{"compound": "Sr4Au4AsPBi2", "space_group": "P3m1", "method": "optB88-vdW", "remark": "doubtful: it includes the strain energy of another functional's geometry", "energy of formation [eV/atom]": -0.82}
{"compound": "NiTiO3", "space_group": "R3", "method": "rigid-ion Morse (force field)", "bulk modulus [GPa]": 172}
{"compound": "TmMg3", "space_group": "Pm-3m", "method": "GGA-PBEsol", "net moment [μB/atom]": 0.30}
{"compound": "NbTiMoS6", "space_group": "P3m1", "system": "+2% biaxial strain in the (0001) plane", "method": "rVV10", "volume [Å³/atom]": 19.8}